Calculations on the vacancy-S pair (VGa–SAs) in zincblende gallium monoarsenide (lowest-energy configuration for each charge state) with hybrid DFT (HSE06) (remark: the spin is unsure; it may have changed its form) yield an ε(0/-1) − E_VBM at -2% (001) biaxial strain, lowest-energy orientation of 0.129 eV.